Computed values

LDA gives A15 Mo3Ir a density of electronic states g(E) within roughly 0.2 eV on either side of the Fermi level of 1.092 states/eV per atom. HSE06 predicts that AgAl4Si [R-3m] (remark: doubtful: the k-mesh, or the interpolation on it, may be too coarse) has a density of electronic states g(E) within roughly 0.2 eV on either side of the Fermi level of 0.276 states/eV per atom. SG4 gives B2 CoGa a density of electronic states g(E) within roughly 0.2 eV on either side of the Fermi level of 0.702 states/eV per atom and an average band velocity magnitude at E_F of 2.648 10⁵ m/s. GAM predicts that Cu2As [Fm-3m] has a density of electronic states g(E) within roughly 0.2 eV on either side of the Fermi level of 0.417 states/eV per atom, an average band velocity magnitude at E_F of 7.560 10⁵ m/s, a free-carrier plasma energy averaged over all directions of 6.347 eV and an orientation-averaged ρλ product of 9.670 10⁻¹⁶ Ω m². PBEsol gives In4NAs2P [R3m] a density of electronic states g(E) within roughly 0.2 eV on either side of the Fermi level of 0.112 states/eV per atom. HSE06 predicts that Mg3Cu2In [P4/mmm] (-0.75% biaxial strain in the (001) plane) has a density of electronic states g(E) within roughly 0.2 eV on either side of the Fermi level of 0.275 states/eV per atom. r²SCAN predicts that C15 ZrCo2 [Fd-3m] (+1.6% uniaxial strain along [001]) has a density of electronic states g(E) within roughly 0.2 eV on either side of the Fermi level of 1.223 states/eV per atom, a free-carrier plasma energy averaged over all directions of 3.840 eV, a ħω_p,ab of 3.822 eV, an ω_p ∥ c of 3.876 eV, an orientation-averaged ρλ product of 8.467 10⁻¹⁶ Ω m² and a basal-plane ρλ of 8.622 10⁻¹⁶ Ω m². r²SCAN gives ordered CSi0.25Ge0.75 [R3m] a density of electronic states g(E) within roughly 0.2 eV on either side of the Fermi level of 0.159 states/eV per atom. PBEsol gives Ti2TaAu [Ama2] (remark: doubtful: the average over energy may be far from the value at the Fermi level itself, and can even change the other way) a density of electronic states g(E) within roughly 0.2 eV on either side of the Fermi level of 0.684 states/eV per atom. r²SCAN+D3(BJ)-ATM gives C11b MoGe2 (+4.5% shear strain between [001] and [100]) a density of electronic states g(E) within roughly 0.2 eV on either side of the Fermi level of 0.164 states/eV per atom, an average band velocity magnitude at E_F of 4.353 10⁵ m/s, a strain energy E_s of 15.67 meV atom⁻¹ and a shear stress τ of 7.451 GPa. r²SCAN predicts that rock-salt SnSb has a density of electronic states g(E) within roughly 0.2 eV on either side of the Fermi level of 0.387 states/eV per atom and an average band velocity magnitude at E_F of 14.45 10⁵ m/s. optPBE-vdW gives NbTa2W3 [Cmm2] a density of electronic states g(E) within roughly 0.2 eV on either side of the Fermi level of 0.765 states/eV per atom. r²SCAN+D3(BJ)-ATM+SOC gives Ti3NbAl2C2 [P3m1] a density of electronic states g(E) within roughly 0.2 eV on either side of the Fermi level of 0.345 states/eV per atom. BLYP gives RuRh2In [Fm-3m] a density of electronic states g(E) within roughly 0.2 eV on either side of the Fermi level of 1.530 states/eV per atom, an average band velocity magnitude at E_F of 1.644 10⁵ m/s, a DOS spin polarization near E_F of -53.62 % and a maximum local spin moment of 1.622 Bohr magnetons. BEEF-vdW predicts that TaMoRhPt [Pmmm] has a density of electronic states g(E) within roughly 0.2 eV on either side of the Fermi level of 0.574 states/eV per atom and an average band velocity magnitude at E_F of 5.681 10⁵ m/s. PBEsol+SOC gives MgPb5 [P-62m] a density of electronic states g(E) within roughly 0.2 eV on either side of the Fermi level of 0.533 states/eV per atom. r²SCAN predicts that GaAl2Sb3 [Immm] has a density of electronic states g(E) within roughly 0.2 eV on either side of the Fermi level of 0.324 states/eV per atom. vdW-DF2 predicts that Ta5Mo3 [P4/mmm] has a density of electronic states g(E) within roughly 0.2 eV on either side of the Fermi level of 0.993 states/eV per atom. PBEsol gives MoRu3Al2 [Cmmm] a density of electronic states g(E) within roughly 0.2 eV on either side of the Fermi level of 0.360 states/eV per atom, a G_H of 118.6 GPa, a modulus of elasticity (Hill average) of 307.0 GPa, a free-carrier plasma energy averaged over all directions of 3.868 eV, an orientation-averaged ρλ product of 15.97 10⁻¹⁶ Ω m² and a Voigt-Reuss-Hill Poisson ratio ν_VRH of 0.294. PBEsol predicts that Ti2CuAl [Amm2] has a density of electronic states g(E) within roughly 0.2 eV on either side of the Fermi level of 1.223 states/eV per atom, an average band velocity magnitude at E_F of 1.906 10⁵ m/s, a G_H of 56.06 GPa, a modulus of elasticity (Hill average) of 146.5 GPa, a free-carrier plasma energy averaged over all directions of 3.154 eV and an orientation-averaged ρλ product of 12.34 10⁻¹⁶ Ω m². LDA gives Co2N [Pnnm] (+5.4% shear strain between [010] and [100]) a density of electronic states g(E) within roughly 0.2 eV on either side of the Fermi level of 0.865 states/eV per atom. LDA gives HfMoV4 [F-43m] a density of electronic states g(E) within roughly 0.2 eV on either side of the Fermi level of 1.477 states/eV per atom. LDA gives HfIrGa5 [P4/mmm] a density of electronic states g(E) within roughly 0.2 eV on either side of the Fermi level of 0.375 states/eV per atom. r²SCAN+D3(BJ)-ATM predicts that WCu3 [Pmm2] (on the lattice of WAl3) has a density of electronic states g(E) within roughly 0.2 eV on either side of the Fermi level of 0.695 states/eV per atom and an average band velocity magnitude at E_F of 3.043 10⁵ m/s.